First-principles data

Crystal & Symmetry & Case & Functional & Remark & Electron affinity [eV] \\
\hline
(11-20)-oriented MgCdSe2 surface & #160 & 4.3 Å film & DFT (PBE) & - & 3.7 \\
(11-20)-oriented In2AlAs3 surface & #156 & 8.4 Å film & DFT (PBE) & - & 3.9 \\
diamond (carbon) & - & (110)-oriented surface, 18.9 Å film, hydrogen-capped & HSE06@PBE & - & 0.8 \\
(11-20)-oriented GeSiC2 surface & #160 & 9.5 Å film, hydrogen-capped & r2SCAN+D3(BJ) & - & 2.5 \\
BiSbO4 (bismuth antimonate) & #65 & (010)-oriented surface, 14.9 Å film & DFT (PBE) & - & 4.8 \\
Bi2Sb2Se3Te3 & C2/m & sheet, 1 layer & PBE+D3(BJ) & - & 4.5 \\
(110)-oriented tetragonal barium peroxide surface & #139 & 10.7 Å film & DFT (r2SCAN) & doubtful: the cell, or its vacuum, may be too small for this result & 0.4 \\
Ge6As5P & - & sheet & revPBE & doubtful & 3.7 \\
SiGeO4 & Cmmm & (010) surface, 6.2 Å film & LAK & - & 5.4 \\
MgZnSe2 & - & (11-20) film, about 8 Å thick, with Te for the outermost Se & DFT (PBE) & - & 3.5 \\
(11-20)-oriented wurtzite mercury selenide surface & - & 6.6 Å film & DFT (PBE) & - & 4.6 \\
BaZnPF & P4/nmm & (100) surface, 8.3 Å film & RPBE & - & 2.4 \\